First-principles data

When hydroxylated rutile-phase SnO₂(110) with 4.7 and 4.7 nm⁻² of terminal and bridging OH respectively, after substituting Br for 7.0 nm⁻² of OH (lateral cell area of 1.29 nm²) is calculated with r2SCAN+rVV10 (remark: sensitive to the slab's thickness), the mean net atomic charge (Bader) before modification, surface Sn that gains 1 added Br neighbours is 2.61 e, the avg. Bader partial charge, surface Sn carrying 1 added Br, after modification is 2.49 e, the mean Sn–O back-bond length before modification, for back bonds that stay intact, surface Sn bonded to 1 of the added Br is 2.069 Å and the average length of the unbroken Sn–O back bonds after surface modification, for surface Sn atoms with 1 added Br attached is 2.060 Å.
When CoSi₂(111) with an Si-Co-Si surface trilayer, originally bare, with an adsorbed N density of 16.4 atoms nm⁻² (lateral cell area of 1.10 nm²) is calculated with r2SCAN+rVV10 (remark: a rebuilt layer, which a real surface needn't reach; r2SCAN+rVV10's magnetism here may be an artefact), the mean Bader charge before the modification, lifted surface Si bonded to 3 N of the added atoms is 0.54 e, the mean Bader charge of lifted surface Si bonded to 3 N from the added atoms, after modification is 2.61 e, the ⟨d(Si–Co)⟩ before modification (unbroken back bonds, lifted surface Si bound to 3 added N) is 2.305 Å and the ⟨d(Si–Co)⟩ after modification (unbroken back bonds, lifted surface Si bound to 3 added N) is 2.281 Å.
When HBr/hexagonal La₂O₃(0001) at 0.8 HBr nm⁻², from the clean surface (lateral cell area of 1.20 nm²) is calculated with r2SCAN+rVV10, the mean net atomic charge (Bader) before modification, surface La that gains 1 added Br neighbours is 2.09 e, the avg. Bader partial charge, surface La carrying 1 added Br, after modification is 2.08 e, the mean La–O back-bond length before modification, for back bonds that stay intact, surface La bonded to 1 of the added Br is 2.534 Å and the average length of the unbroken La–O back bonds after surface modification, for surface La atoms with 1 added Br attached is 2.619 Å.
When initially clean Co(0001) after adsorption of 9.5 Cl atoms per nm² (lateral cell area of 0.63 nm²) is calculated with r2SCAN+rVV10, the mean net atomic charge (Bader) before modification, surface Co that gains 1 added Cl neighbours is -0.02 e, the avg. Bader partial charge, surface Co carrying 1 added Cl, after modification is 0.18 e, the pre-modification average Co–Co back-bond distance (bonds that remain unbroken) at surface Co sites that bind 1 added Cl is 2.442 Å and the d_bb(Co–Co), mean over intact back bonds, after modification, surface Co bonded to 1 added Cl is 2.438 Å.
We ran r2SCAN+rVV10 on the ZrN(100) surface carrying 1.2 adsorbed iodine atoms per nm², with no adsorbates beforehand (lateral cell area of 0.84 nm²) and found that its mean net atomic charge (Bader) before modification, surface Zr that gains 1 added I neighbours is 2.00 e, its avg. Bader partial charge, surface Zr carrying 1 added I, after modification is 2.11 e, its mean Zr–N back-bond length before modification, for back bonds that stay intact, surface Zr bonded to 1 of the added I is 2.267 Å and its average length of the unbroken Zr–N back bonds after surface modification, for surface Zr atoms with 1 added I attached is 2.299 Å.
We ran r2SCAN+rVV10 on GaN(0001) (0.75 ML NH₂ and 0.25 ML NH₃ filling the Ga top sites) + 5.7 HF adsorbed per nm² (lateral cell area of 1.05 nm²) (remark: the polar slab has an unscreened field) and found that its mean Bader charge before the modification, lifted surface N bonded to 1 H of the added atoms is -1.31 e and its mean Bader charge of lifted surface N bonded to 1 H from the added atoms, after modification is -1.12 e.
We ran r2SCAN+rVV10 on the initially clean α-MoO₃(010) surface with 5.4 O atoms per nm² each replaced by 2 Cl (lateral cell area of 1.29 nm²) (remark: a rebuilt layer, which a real surface needn't reach; the slab may be too thin) and found that its mean Bader charge before the modification, lifted surface Mo bonded to 3 Cl of the added atoms is 2.80 e, its mean Bader charge of lifted surface Mo bonded to 3 Cl from the added atoms, after modification is 2.56 e, its ⟨d(Mo–O)⟩ before modification (unbroken back bonds, lifted surface Mo bound to 3 added Cl) is 1.965 Å and its ⟨d(Mo–O)⟩ after modification (unbroken back bonds, lifted surface Mo bound to 3 added Cl) is 1.893 Å.
When a restructured, hydroxylated tetragonal-phase SrTiO₃(001) slab, SrO-terminated, with OH bridging pairs of Sr and lattice OH, 5.0 OH per square nanometre swapped for Cl (lateral cell area of 1.21 nm²) is calculated with r2SCAN+rVV10 (remark: a rebuilt layer, which a real surface needn't reach), the mean Bader charge before the modification, lifted surface Sr bonded to 4 Cl of the added atoms is 1.63 e, the mean Bader charge of lifted surface Sr bonded to 4 Cl from the added atoms, after modification is 1.64 e, the ⟨d(Sr–O)⟩ before modification (unbroken back bonds, lifted surface Sr bound to 4 added Cl) is 2.532 Å and the ⟨d(Sr–O)⟩ after modification (unbroken back bonds, lifted surface Sr bound to 4 added Cl) is 2.416 Å.
We ran r2SCAN+rVV10 on initially clean Al(100) after adsorption of 12.6 N atoms per nm² (lateral cell area of 1.27 nm²) (remark: a rebuilt layer, which a real surface needn't reach) and found that its mean Bader charge before the modification, lifted surface Al bonded to 3 N of the added atoms is 0.00 e, its mean Bader charge of lifted surface Al bonded to 3 N from the added atoms, after modification is 2.45 e, its average length of the intact Al–Al back bonds before surface modification, for a lifted surface Al that binds 3 added N is 2.820 Å and its average length of the intact Al–Al back bonds after surface modification, for a lifted surface Al bonded to 3 added N is 3.163 Å.
When initially bare amorphous InGaZnO4, after adsorbing 6.0 HBr per nm² (1.16 nm² cell) is calculated with r2SCAN+rVV10 (remark: a rebuilt layer, which a real surface needn't reach; one patch of a glass that a learned potential made), the mean Bader charge before the modification, lifted surface O bonded to 2 H of the added atoms is -1.22 e and the mean Bader charge of lifted surface O bonded to 2 H from the added atoms, after modification is -1.19 e.
We ran r2SCAN+rVV10 on Si(110), with one H on each top Si atom, after replacing 4.8 H per nm² by I (1.25 nm² cell) and found that its mean net atomic charge (Bader) before modification, surface Si that gains 1 added I neighbours is 0.67 e, its avg. Bader partial charge, surface Si carrying 1 added I, after modification is 0.30 e, its pre-modification average Si–Si back-bond distance (bonds that remain unbroken) at surface Si sites that bind 1 added I is 2.346 Å and its d_bb(Si–Si), mean over intact back bonds, after modification, surface Si bonded to 1 added I is 2.335 Å.
We ran r2SCAN+rVV10 on hydroxylated α-Al2O3(1-102), with 4.1 terminal OH and 4.1 bridging OH per nm², after replacing 5.8 OH per nm² by Cl (lateral cell area of 1.22 nm²) (remark: a rebuilt layer, which a real surface needn't reach; the starting surface has a lower form) and found that its mean net atomic charge (Bader) before modification, surface Al that gains 1 added Cl neighbours is 2.59 e, its avg. Bader partial charge, surface Al carrying 1 added Cl, after modification is 2.58 e, its mean Al–O back-bond length before modification, for back bonds that stay intact, surface Al bonded to 1 of the added Cl is 1.936 Å and its average length of the unbroken Al–O back bonds after surface modification, for surface Al atoms with 1 added Cl attached is 1.917 Å.
We ran r2SCAN+rVV10 on the TiN(100) surface carrying 11.2 adsorbed iodine atoms per nm², with no adsorbates beforehand (lateral cell area of 0.71 nm²) (remark: a rebuilt layer, which a real surface needn't reach) and found that its mean net atomic charge (Bader) before modification, surface Ti that gains 1 added I neighbours is 1.84 e, its avg. Bader partial charge, surface Ti carrying 1 added I, after modification is 1.94 e, its mean Ti–N back-bond length before modification, for back bonds that stay intact, surface Ti bonded to 1 of the added I is 2.092 Å and its average length of the unbroken Ti–N back bonds after surface modification, for surface Ti atoms with 1 added I attached is 2.113 Å.
When the GaAs(110) surface carrying 3.0 adsorbed chlorine atoms per nm², with no adsorbates beforehand (lateral cell area of 1.35 nm²) is calculated with r2SCAN+rVV10 (remark: a rebuilt layer, which a real surface needn't reach), the mean Bader charge before the modification, lifted surface Ga bonded to 2 Cl of the added atoms is 0.68 e, the mean Bader charge of lifted surface Ga bonded to 2 Cl from the added atoms, after modification is 1.12 e, the ⟨d(Ga–As)⟩ before modification (unbroken back bonds, lifted surface Ga bound to 2 added Cl) is 2.417 Å and the ⟨d(Ga–As)⟩ after modification (unbroken back bonds, lifted surface Ga bound to 2 added Cl) is 2.475 Å.
We ran r2SCAN+rVV10 on fluorinated anatase TiO₂(001) (4.7 nm⁻² terminal F) after O→F exchange of 2.3 O nm⁻², 2 F per O (lateral cell area of 1.28 nm²) (remark: a rebuilt layer, which a real surface needn't reach) and found that its mean net atomic charge (Bader) before modification, surface Ti that gains 1 added F neighbours is 2.34 e, its avg. Bader partial charge, surface Ti carrying 1 added F, after modification is 2.40 e, its mean Ti–O back-bond length before modification, for back bonds that stay intact, surface Ti bonded to 1 of the added F is 1.939 Å and its average length of the unbroken Ti–O back bonds after surface modification, for surface Ti atoms with 1 added F attached is 1.948 Å.
When initially bare InP(110), after adsorbing 16.3 O per nm² (1.47 nm² cell) is calculated with r2SCAN+rVV10 (remark: a rebuilt layer, which a real surface needn't reach), the mean net atomic charge (Bader) before modification, surface In that gains 1 added O neighbours is 0.93 e, the avg. Bader partial charge, surface In carrying 1 added O, after modification is 1.15 e, the mean In–P back-bond length before modification, for back bonds that stay intact, surface In bonded to 1 of the added O is 2.563 Å and the average length of the unbroken In–P back bonds after surface modification, for surface In atoms with 1 added O attached is 2.540 Å.
When initially bare Rh(100), after adsorbing 13.9 N per nm² (1.15 nm² cell) is calculated with r2SCAN+rVV10 (remark: a rebuilt layer, which a real surface needn't reach; its electronic state is in doubt; r2SCAN+rVV10's magnetism here may be an artefact), the mean net atomic charge (Bader) before modification, surface Rh that gains 1 added N neighbours is 0.05 e, the avg. Bader partial charge, surface Rh carrying 1 added N, after modification is 0.14 e, the pre-modification average Rh–Rh back-bond distance (bonds that remain unbroken) at surface Rh sites that bind 1 added N is 2.669 Å and the d_bb(Rh–Rh), mean over intact back bonds, after modification, surface Rh bonded to 1 added N is 2.767 Å.
We ran r2SCAN+rVV10 on hydroxylated monoclinic ZrO2(001), with 7.5 bridging OH per nm², after adsorbing 7.5 HCl per nm² (1.07 nm² cell) (remark: a rebuilt layer, which a real surface needn't reach) and found that its mean net atomic charge (Bader) before modification, surface O that gains 1 added H neighbours is -1.25 e, its avg. Bader partial charge, surface O carrying 1 added H, after modification is -1.30 e, its mean O–Zr back-bond length before modification, for back bonds that stay intact, surface O bonded to 1 of the added H is 1.991 Å and its average length of the unbroken O–Zr back bonds after surface modification, for surface O atoms with 1 added H attached is 2.110 Å.
When diamond(100)-(2×1), with one H on each dimer atom, after replacing 4.0 H per nm² by F (lateral cell area of 1.01 nm²) is calculated with r2SCAN+rVV10, the mean net atomic charge (Bader) before modification, surface C that gains 1 added F neighbours is 0.01 e, the avg. Bader partial charge, surface C carrying 1 added F, after modification is 0.54 e, the pre-modification average C–C back-bond distance (bonds that remain unbroken) at surface C sites that bind 1 added F is 1.566 Å and the d_bb(C–C), mean over intact back bonds, after modification, surface C bonded to 1 added F is 1.558 Å.
When 4H-SiC(112̄0), clean before adsorbing 1.9 H nm⁻² (lateral cell area of 1.07 nm²) is calculated with r2SCAN+rVV10, the mean net atomic charge (Bader) before modification, surface C that gains 1 added H neighbours is -2.78 e, the avg. Bader partial charge, surface C carrying 1 added H, after modification is -2.19 e, the mean C–Si back-bond length before modification, for back bonds that stay intact, surface C bonded to 1 of the added H is 1.799 Å and the average length of the unbroken C–Si back bonds after surface modification, for surface C atoms with 1 added H attached is 1.876 Å.
We ran r2SCAN+rVV10 on initially clean Nb(110) after adsorption of 9.8 I atoms per nm² (lateral cell area of 0.92 nm²) (remark: a rebuilt layer, which a real surface needn't reach) and found that its mean net atomic charge (Bader) before modification, surface Nb that gains 1 added I neighbours is -0.04 e, its avg. Bader partial charge, surface Nb carrying 1 added I, after modification is 0.14 e, its pre-modification average Nb–Nb back-bond distance (bonds that remain unbroken) at surface Nb sites that bind 1 added I is 2.833 Å and its d_bb(Nb–Nb), mean over intact back bonds, after modification, surface Nb bonded to 1 added I is 2.839 Å.
We ran r2SCAN+rVV10 on initially clean Au(100) after adsorption of 11.9 Cl atoms per nm² (lateral cell area of 1.34 nm²) (remark: a rebuilt layer, which a real surface needn't reach) and found that its mean Bader charge before the modification, lifted surface Au bonded to 2 Cl of the added atoms is -0.05 e, its mean Bader charge of lifted surface Au bonded to 2 Cl from the added atoms, after modification is 0.41 e, its average length of the intact Au–Au back bonds before surface modification, for a lifted surface Au that binds 2 added Cl is 2.901 Å and its average length of the intact Au–Au back bonds after surface modification, for a lifted surface Au bonded to 2 added Cl is 3.235 Å.
When initially clean m-HfO₂(001) with 11.4 HBr/nm² adsorbed (rearranged structure) (lateral cell area of 1.05 nm²) is calculated with r2SCAN+rVV10 (remark: a rebuilt layer, which a real surface needn't reach), the mean net atomic charge (Bader) before modification, surface O that gains 1 added H neighbours is -1.31 e, the avg. Bader partial charge, surface O carrying 1 added H, after modification is -1.31 e, the mean O–Hf back-bond length before modification, for back bonds that stay intact, surface O bonded to 1 of the added H is 2.055 Å and the average length of the unbroken O–Hf back bonds after surface modification, for surface O atoms with 1 added H attached is 2.132 Å.